Computed values

crystal; space group; case; functional; remark; ΔH_f [eV atom⁻¹]; measured
CsAuO; Cmcm, orthorhombic; -; RPBE+D3; -; -0.64; -
InGaAlSb3; P3m1, trigonal; -; PBE; -; -0.12; -
LaVSe4; P-6m2, hexagonal; -; optB88-vdW; doubtful: it includes the strain energy of another functional's geometry; -0.81; -
cubic caesium lead chloride; Pm-3m, cubic; -; PBE; -; -1.56; -
InAl5P6; Pmm2, orthorhombic; -; PET-MAD-S 1.6 (machine-learned potential); -; -0.67; -
YSc3GaN5; R3m, rhombohedral; -; r2SCAN; -; -1.68; -
CoNi; Imma, orthorhombic; -; PBEsol; -; 0.01; -
ScVI6; P-31m; -; MACE-MPA-0 (machine-learned potential); doubtful: it includes the strain energy of another functional's geometry; -1.02; -
MnHfO3; R3c, rhombohedral; -; PBE; not the ground state; -2.77; -
Ga2AlSb3; Cm, monoclinic; -; PBEsol; -; -0.11; -
Sr2ZrNbO6; P4/mmm; -; PBEsol; doubtful: it includes the strain energy of another functional's geometry; -3.12; -
TiMo3Se4Te4; P3m1, trigonal; -; PET-OMat-S (machine-learned potential); doubtful: it includes the strain energy of another functional's geometry; -0.51; -
ScHfCo2; P4/mmm, tetragonal; 67% unlike-species pairs, P4/mmm ordering; PBE; -; -0.41; -
InAuSb2; P3m1, trigonal; -; PET-OMat-S (machine-learned potential); -; 0.03; -
ZnS; P3m1; -; PBE; doubtful: it includes the strain energy of another functional's geometry; -0.79; ZnS (sphalerite, F-43m): formation enthalpy -204.1 kJ/mol (298.15 K)
WSnSe4; P3m1, trigonal; -; r2SCAN+rVV10+SOC; doubtful: it includes the strain energy of another functional's geometry; -0.25; -
TiNiGeSi; Pmn21, orthorhombic; -; optB88-vdW; -; -0.32; -
GeSi5; P3m1; -; PET-OMAD-S (machine-learned potential); -; 0.01; -
Li2AgSn; F-43m; -; rev-vdW-DF2; -; -0.36; -
PbAl2SnO6; P4/mmm; -; r2SCAN; -; -2.09; -
H2HgSiO4; Pm, monoclinic; -; PBEsol; -; -1.44; -
indium orthovanadate; Cmmm, orthorhombic; -; PBE; -; -1.86; -
GeBiSbTe4; C2/m; -; PBEsol; -; -0.02; -
Mg2AuAgZn2; P-6m2, hexagonal; -; PBE; -; -0.27; -
TaWC2; P4/mmm, tetragonal; -; PET-OMat-S (machine-learned potential); -; -0.17; -
MnNiF4; Cmmm; -; PBEsol; -; -1.98; -
ZrPtSi; F-43m, cubic; -; r2SCAN; -; -1.15; -
InNbO2S2; Cmmm, orthorhombic; -; AM05; doubtful: it includes the strain energy of another functional's geometry; -1.28; -
Na3Bi2PS6; P-3m1, trigonal; -; PBE; -; -0.59; -
PtCoO2 delafossite; -; -; PBEsol; -; -0.94; -
Sr2Mn2ZnBi3; I4mm, tetragonal; -; SevenNet-0 (machine-learned potential); -; -0.22; -
CdSiN2; R3m; -; PBE+D3; -; -0.13; -